At the r2SCAN meta-GGA level, the point defect Co$_\text{Sc}$ in cubic scandium oxide [#206] (on the 8a site with 6 O neighbours at a mean 2.12 Å) (remark: this charge state isn't settled) shows a net atomic charge of Co from Bader analysis, defect charge state 0 of 1.50 e. At the r2SCAN meta-GGA level, the point defect Co$_\text{Mg}$ in cubic Zn$_7$MgSe$_8$ [#216] (an ordered alloy) shows a net atomic charge of Co from Bader analysis, defect charge state +1 of 0.87 e, a net atomic charge of Co from Bader analysis, defect charge state 0 of 0.84 e and a net atomic charge of Co from Bader analysis, defect charge state -1 of 0.54 e.